## Ca$_{3}$Mg$_{2}$Fe(CO$_{3}$)$_{6}$ in P$\bar{1}$
r2SCAN+U results
bulk modulus divided by modulus of rigidity: 2.34
compressional wave velocity: 7.19 km/s
transverse sound velocity: 3.75 km/s
average sound speed v$_{avg}$: 4.20 km/s
T$_{D}$: 566 K
theoretical minimum κ$_{L}$: 1.7 W m⁻¹ K⁻¹